According to r²SCAN, Sn₂LaTaO₆ in R-3, rhombohedral has a Debye temperature (elastic) of 275.1 K. At the r²SCAN level, Mg2ZrGeO6 in R3 shows a Debye temperature (elastic) of 703.6 K. At the PBEsol level, AlB2-type niobium diboride in P6/mmm, hexagonal shows a Debye temperature (elastic) of 880.5 K. Experimentally, it has a Debye temperature of 720 K (300 K). According to r²SCAN, Cr₂MoCo₅ in Cmmm, orthorhombic has a Debye temperature (elastic) of 567.2 K. According to PBEsol, Ba₃Zn₂Pb₂Ge₂ in Cm, monoclinic has a Debye temperature (elastic) of 210.0 K. According to PBEsol, VAu2 in P6/mmm (remark: not the ground state; doubtful) has a Debye temperature (elastic) of 238.5 K. At the r²SCAN level, SrY₂Cl₈ in P4/mmm, tetragonal shows a Debye temperature (elastic) of 259.6 K. According to r²SCAN, Tl2CdSiS4 in I-42m (on the lattice of Tl2CdGeS4) has a Debye temperature (elastic) of 165.8 K.